N on Si's site with added H near the interface of SiO2 on Si(001) (model 3) (0.8 Å into the amorphous SiO2 from interface 1) was studied in r²SCAN (remark: one site in one model; a metastable level in HSE06; the passivant doesn't stay bonded at the defect; its depth differs with its charge; the same calculation in HSE06 missed its lab check), where its +2/+1 CTL with respect to the VBM of Si equals 0.03 eV.
the nitrogen vacancy with added hydrogen near the interface between Si2N2O and (001) silicon (d_int = 0.2 Å (in Si, from interface #1)) was studied in HISS (remark: one site in one model; one charge is only metastable; the passivant doesn't stay bonded at the defect; the defect moves or rebonds away from this site; includes a wider rearrangement of the stack; its depth differs with its charge; the same calculation in HSE06 missed its lab check), where its +2/0 CTL with respect to the VBM of Si equals -0.05 eV.
Within HISS, the oxygen vacancy with added chlorine near the interface between HfO2 and (001) silicon (interface 1 (upper Si(001) against HfO2) + 0.3 Å into a-HfO2) (remark: one site in one model; one charge is only metastable; the defect moves or rebonds away from this site; includes a wider rearrangement of the stack; the same calculation in HSE06 missed its lab check) is found to have a +1/-1 CTL with respect to the VBM of Si of 1.58 eV.
the P_Si point defect near the Si4O5N2/Si(001) interface (1.6 Å from interface 2 in a-Si4O5N2, coordinated by 1 N and 3 O) was studied in TASK (remark: one site in one model; one charge is only metastable; includes a wider rearrangement of the stack; the same calculation in HSE06 missed its lab check), where its +1/0 CTL with respect to the VBM of Si equals 1.33 eV, its +1/-1 CTL with respect to the VBM of Si equals 1.29 eV and its 0/-1 CTL with respect to the VBM of Si equals 1.25 eV.
Within HSE, an O vacancy with added H near the interface of HfO2/SiO2 on Si(001) (model 2) (0.8 Å into the amorphous SiO2 from interface 1, the upper (001) face of Si against SiO2) (remark: one site in one model; a metastable level; the passivant doesn't stay bonded at the defect; includes a wider rearrangement of the stack; this method missed its lab check) is found to have a +1/0 CTL with respect to the VBM of Si of 0.84 eV.
an O vacancy near the interface of Hf0.5Zr0.5O2/SiO2 on Si(001) (1.1 Å into the amorphous Hf0.5Zr0.5O2 from interface 2, the first interface of SiO2 with Hf0.5Zr0.5O2, at a site bonded to 1 Hf + 2 Zr) was studied in HISS (remark: one site in one model; a metastable level in HSE06; the same calculation in HSE06 missed its lab check), where its +1/0 CTL with respect to the VBM of Si equals 1.13 eV.
Within HSE, H interstitial near the interfaces of ZrO2 on SiO2 on Si(001) (at 0.7 Å from interface 2 into a-SiO2 (first a-SiO2/ZrO2 interface), q = +1: bonded to 1 O, q = -1: bonded to 2 Zr) (remark: one site in one model; its depth differs with its charge; this method missed its lab check) is found to have a +1/-1 CTL with respect to the VBM of Si of 0.59 eV, a depth of the (+1/-1) transition level below the Si conduction band edge of 0.54 eV, a trap energy E_T − E_V for the +1/-1 transition, with respect to the a-SiO2 valence band of 4.11 eV, a trap level (+1/-1) below E_C of a-SiO2 of 3.36 eV, a trap energy E_T − E_V for the +1/-1 transition, with respect to the a-ZrO2 valence band of 3.68 eV and a trap level (+1/-1) below E_C of a-ZrO2 of 1.38 eV.
Within HISS, the V_N + 2H defect close to the Si3N4/Si(001) interface (a-Si3N4 side of interface 1, d = 3.7 Å) (remark: one site in one model; one charge is only metastable; the passivant doesn't stay bonded at the defect; the same calculation in HSE06 missed its lab check) is found to have a +1/0 CTL with respect to the VBM of Si of 1.87 eV.
Within TASK, H interstitial near the Si(001) interface with Al2O3 (0.5 Å into the amorphous Al2O3 from interface 1, the upper (001) face of Si against Al2O3, bonded to 1 O at charge +1, bonded to 1 Al at charge -1) (remark: one site in one model; its depth differs with its charge; the same calculation in HSE06 missed its lab check) is found to have a +1/-1 CTL with respect to the VBM of Si of 0.75 eV.